Pt(111), with a quarter layer of O in fcc hollows (2×2), reaction Ru(dmbd)(CO)3 → Ru(dmbd)(CO)2* + CO* (dissociative adsorption; dmbd = 2,3-dimethylbutadiene), 1.07 nm² simulation cell
functional: r²SCAN+rVV10
remark: not checked against measurements; its electronic state is in doubt
reaction energy for the lowest-energy site found, from separated reactants to product: -3.17 eV

clean (110)-oriented NiAl surface, surface Al atom (bonded to 6 Ni and 3 Al, and to O of the adsorbate; 0.1 Å above the adsorbate-free surface's top heavy atom) beside reacted W(CO)6 (split into C5O5W (on Al and Ni) and CO (on Ni)), adsorption density 1.08 nm⁻²
functional: r²SCAN ΔSCF on r²SCAN+rVV10 geometries
remark: its lab check passed, but had no case like this; its calibration, in a metal, may not carry over; other products may be lower
Al 2p3/2 BE (vs. E_F, one-point calibration to experiment): 72.94 eV